[HSE06 on r²SCAN geometries (VASP)] SiC (P63mc), Sb on Si's site at the single Shockley stacking fault (3,1) on (0001), 4H, Zhdanov symbol read toward the Si-face, q = +1, referenced to its hexagonal site in bulk on the low-energy side of the polar stacking fault (remark: not checked against measurements; uncertain by about 0.005 eV from the potential step across the fault): site energy E_site in cubic (ABC) stacking at a distance of 0.9 Å from the central plane of the fault in the anion-face direction = 0.057 eV, segregation energy in a hexagonally stacked layer 1.6 Å from the fault centre towards the cation face = 0.079 eV, site energy E_site in cubic (ABC) stacking at a distance of 3.5 Å from the central plane of the fault in the anion-face direction = 0.024 eV
[r²SCAN (VASP)] Si (Fd-3m), Ti on Si's site at the extrinsic stacking fault on (111), charge 0, relative to its site in the bulk (remark: not checked against measurements): relative energy of the site with local cubic stacking at a distance of 1.2 Å from the middle of the fault = -0.034 eV, site energy at 2.0 Å from the fault center (hexagonal stacking) = -0.013 eV, site energy at 4.3 Å from the fault center (hexagonal stacking) = -0.026 eV, relative energy of the site with local cubic stacking at a distance of 5.1 Å from the middle of the fault = -0.040 eV, relative energy of the site with local cubic stacking at a distance of 13.8 Å from the middle of the fault = 0.000 eV
[r²SCAN (VASP)] Ge (Fd-3m), interstitial Au at the coherent twin boundary on (111), charge +1, relative to its lowest site in the bulk (remark: not checked against measurements; the reference site may not be converged): site energy ΔE for 6-fold Ge coordination, 6.6 Å from the central plane of the planar defect = 0.006 eV, site energy ΔE for 6-fold Ge coordination, 8.2 Å from the central plane of the planar defect = 0.029 eV
[PBEsol on rescaled r²SCAN geometries (VASP)] GaAs (F-43m), Al on Ga's site at the coherent twin boundary on (111), a rotation twin, charge 0, relative to its site in the bulk (remark: not checked against measurements): segregation energy E_seg (negative if favourable) in locally hexagonal stacking, 1.2 Å from the fault centre on the anion-face side = -0.002 eV, segregation energy in a cubic-stacked layer 2.0 Å from the fault centre towards the cation face = -0.010 eV